{"formula": "amorphous InGaZnO4 with a low mass density of 4.75 g cm⁻³", "case": "Zn atom (neighbours O at 1.83, 1.85 and 2.40 Å; nearest metal In at 2.80 Å; 2.42 Å from the defect) at an O vacancy holding one H (charge 0; as H on metal; the missing O was bonded to 2 In and 1 Zn; nearest metals In at 1.6 Å, Zn at 2.4 Å, In at 2.4 Å, Ga at 3.0 Å and In at 3.7 Å)", "xc": "HSE06 on r2SCAN geometries", "remark": "not checked against measurements; a learned potential made the glass; it may ionize in a larger cell; the isotropic part lacks core polarization; this form is never the stable one in HSE06", "⁶⁷Zn Fermi contact coupling constant [MHz]": 125, "smallest-magnitude principal value of the ⁶⁷Zn hyperfine tensor [MHz]": 112, "zinc-67 principal hyperfine parameter A of intermediate magnitude [MHz]": 119, "principal value of A(⁶⁷Zn) with the largest magnitude [MHz]": 142}
{"formula": "InP", "case": "Ir_In, charge +2, atom: P with 1 Ir at 2.27 Å and 3 In at 2.66 Å, 2.3 Å from the defect", "xc": "PBEsol ΔSCF on r2SCAN geometries", "remark": "such values missed their lab check, which had only other elements; one k-point can split like atoms by about 0.3 eV; less sure, as charge may have moved towards the hole", "change in phosphorus 2p binding energy from its perfect-crystal value [eV]": 0.93}
{"formula": "zinc-blende GeSi", "sg": "F-43m", "case": "Rh on Si's site, ordered model, neutral, 1 unpaired electron, 1e20 defects/cm³", "xc": "PBEsol (partly with r2SCAN force constants) + T-matrix and Boltzmann transport", "remark": "the same calculation in r2SCAN missed its lab check; leaves out scattering by the defect's spin or reorientation; rough, as its electronic state depends on the k-points; the real, disordered material conducts heat much less well", "reduction in lattice thermal conductivity at room temperature [%]": 75, "increase in inverse thermal conductivity at room temperature [m K/kW]": 27}
{"formula": "amorphous oxide with a metal composition of In:Ga:Zn = 1:3:6", "case": "O atom (bonded to 1 Ga and 2 Zn; 3.08 Å from the defect) at an O vacancy holding one H (charge +1; as H on metal; the missing O was bonded to 1 Ga and 3 Zn; nearest metals Zn at 1.8 Å, Zn at 1.8 Å, Zn at 2.7 Å, Zn at 2.9 Å and Ga at 2.9 Å)", "xc": "LAK on r2SCAN geometries", "remark": "such values missed their lab check; a learned potential made the glass; includes a lasting rearrangement of the glass", "C_Q(¹⁷O) [MHz]": 4.89}
{"formula": "β-phase Si3N4 (10-10) surface with areal densities of 4.5 NH2/nm² and 4.5 NH/nm²", "case": "band of the free N-H stretch of hydrogen-bonded NH2 bonded to Hf and Si (one mode per cell) at the reacting site after the step N-H* + HfCl4 → N-HfCl3* + HCl, 1.3 nm² cell", "xc": "r2SCAN+rVV10", "remark": "such values missed their lab check in r2SCAN+rVV10; the product may have lower forms; rough for a hydrogen-bonded group", "Morse estimate of the anharmonic vibrational wave number [cm-1]": 3315}
{"formula": "α-Al2O3", "sg": "R-3c", "case": "Ca on Al's site next to Zn on Al's site, in its lowest form at each charge", "xc": "HSE06", "remark": "the pair may not be bound; not checked against measurements", "lowest of the three principal elastic dipole components, charge -2, Fermi level pinned to the VBM (positive = lattice dilation) [eV]": 17.3, "middle of the three eigenvalues of the elastic dipole P, charge state q = -2, Fermi level pinned at the VBM, P > 0 for expansion [eV]": 38.3, "elastic dipole tensor, max. principal value (q = -2, EF at VBM, > 0 for expansion) [eV]": 42.0}
{"formula": "F diffusion toward the bulk at the Cu(111) surface", "case": "the most weakly bound atom of an adsorbed layer of 5.9 F atoms/nm² (3 per cell), with the others left on the surface, from its most stable site on the surface to that up to 2.15 Å deep", "xc": "RPBE on rescaled rev-vdW-DF2 geometries", "remark": "not checked against measurements; a lower route may have been missed; the saddle leads to a state with another adatom moved", "overall energy barrier without zero-point correction [eV]": 2.31}
{"formula": "monoclinic HfO2", "sg": "P21/c, No. 14", "case": "Lu_Hf, charge 0, spin 1/2, about C1 symmetry, nucleus: O with 3 Hf at 2.04 to 2.16 Å, 2.71 Å from the atom with the most spin", "xc": "HSE06", "remark": "a lower, rearranged state exists", "Np↑ − Np↓ in the atom's PAW sphere [electrons]": 0.064}
{"formula": "the aqueous cleavage of the Ga-O bond of Ga(OH)2(H2O)-OSi(OH)3 (a cluster model of a silicate of Ga) by F⁻", "case": "3 further explicit waters, etchant at 1 mol/L, a path on which the metal first binds the new group", "xc": "LC-ωPBE-D3(BJ)/SMD//B3LYP-D4", "remark": "this method missed its lab check; the metal has fewer neighbors than in many solids, so may react far more easily than its film; the metal may hold too few waters; ωB97M-V's barriers on metals are below measured ones; forms with a further bridge, which can be much lower, were left out", "decadic logarithm of the Eyring–Polanyi rate per bond in s⁻¹ at 25 °C with etchant at 1 mol dm⁻³": 3.7}
{"formula": "SiCl3F/Ti5Si3(0001) with mixed Si/Ti termination", "xc": "rev-vdW-DF2", "remark": "this method missed its lab check; the program warned about an electronic state", "adsorption energy (negative values indicate binding) [eV]": -2.38, "formation energy (gas-phase reference states: HF, SiH4, HCl, H2) [eV]": -6.02}
{"formula": "CdI2-type HfS2", "case": "C_Hf", "xc": "DD-RSH-CAM", "dNN(C–S) at q = -2 [angstrom]": 1.79, "off-center distance of the C dopant, charge state -2 [angstrom]": 1.53}
{"formula": "low-density amorphous SiO2", "case": "one NO molecule, at one cell's lowest site, centred 3.28 Å from the nearest atom of the undisturbed glass, closest contact N to O 3.12 Å", "xc": "r2SCAN on r2SCAN+rVV10 geometries", "remark": "not checked against measurements; the glass is a bond-switching model; the search can miss sites where the gas takes an electron or reacts", "E_sol (vs. free gas, < 0 if bound) [eV]": -0.12}
{"formula": "In-Zn-O in the amorphous phase (In:Zn at. ratio 1:1)", "case": "In atom (bonded to 6 O; 3.72 Å from the defect) at an O vacancy (charge 0; the missing O was bonded to 2 In and 2 Zn; nearest metals In at 1.7 Å, In at 2.0 Å, Zn at 2.1 Å, Zn at 2.5 Å and In at 3.6 Å)", "xc": "LAK on r2SCAN geometries", "remark": "such values missed their lab check, which had only other elements; a learned potential made the glass", "¹¹⁵In quadrupole coupling C_Q (eQV_zz/h) [MHz]": 161}
{"formula": "V_Ga near the interface of pseudomorphic Al0.25Ga0.75N on GaN(0001)", "case": "1.0 Å into the Al0.25Ga0.75N from interface 2, the N face, (000-1), of GaN against Al0.25Ga0.75N, at a site bonded to 4 N", "xc": "r2SCAN", "remark": "one site in one model; one charge is only metastable; the defect moves or rebonds away from this site; not converged with the cell's size; the same calculation in HSE06 missed its lab check", "thermodynamic charge-state transition energy (+4/+3) from the valence band top of GaN [eV]": -0.48}
{"formula": "amorphous oxide with a metal composition of In:Ga:Zn = 3:2:1", "case": "In atom (bonded to 6 O; 3.71 Å from the defect) at an O vacancy holding one H (charge -1; as H on metal; the missing O was bonded to 2 In and 2 Ga; nearest metals Ga at 1.6 Å, Ga at 1.7 Å, In at 2.5 Å, In at 2.9 Å and In at 3.5 Å)", "xc": "r2SCAN", "remark": "such values missed their lab check, which had only other elements; a learned potential made the glass; metals trap two of the electrons, and in HSE06 such forms are almost never as stable as charge +1; includes a lasting rearrangement of the glass; the sign means little, as η is near 1", "¹¹⁵In quadrupole coupling C_Q (eQV_zz/h) [MHz]": -275, "quadrupolar asymmetry": 0.92}
{"formula": "polar orthorhombic (Pca21) Hf0.5Zr0.5O2 with Y on 12.5% of the cation sites and compensating vacancies on 3.12% of the O sites", "case": "clamped to the polar phase's (001) plane at 0% biaxial strain, in its own lowest orientation, one quasi-random Hf14Zr14Y4O62 cell", "xc": "HSE06 on r2SCAN+rVV10 geometries", "remark": "not checked against measurements", "energy relative to the polar orthorhombic Pca2_1 film [meV per formula unit]": 0.0}